Calculated properties

* Pd4Sn (I4/m), (231) surface: r2SCAN work function 4.78 eV
* intermetallic YNiSn3 (I4/mmm), (001) surface plane, NSP calculation: r2SCAN work function 5.01 eV
* intermetallic HfV2Ga4 (I4/mmm), (001) surface plane: r2SCAN work function 3.83 eV
* intermetallic Pt2In3 (P-3m1), (01-13) surface plane: r2SCAN work function 4.21 eV
* cesium aluminum arsenide (CsAlAs4) (Pnma), (112) surface plane: r2SCAN work function 3.72 eV
* intermetallic Nb5Co (Cmmm), (110) surface plane, NSP calculation: r2SCAN work function 4.18 eV
* tungsten germanide (W5Ge) (P4/nmm), (001) surface plane: r2SCAN work function 4.53 eV
* niobium sulfide (Nb2S3) (P6_322), (0001) surface plane: r2SCAN work function 3.32 eV
* Zr8C2N (C2/m), (111) surface plane: r2SCAN+rVV10 work function 3.39 eV
* Zr2Ag2Al (I4/mmm), (001) surface: r2SCAN work function 3.52 eV
* Ba2ScSbO3 (P4/nmm), (201) surface: r2SCAN+rVV10 work function 2.16 eV
* magnesium zirconium titanium nitride (MgZr2TiN4) (R-3m), (01-18) surface plane: r2SCAN work function 2.38 eV
* osmium tin silicide (Os2SnSi3) (C222_1), (101) surface plane: r2SCAN work function 4.72 eV
* La2Pd6Si (Immm), (011) surface: r2SCAN work function 4.03 eV
* MoB (I41/amd), (105) surface: r2SCAN work function 4.95 eV
* intermetallic TaPt (P4/mmm), (100) surface plane: r2SCAN work function 4.39 eV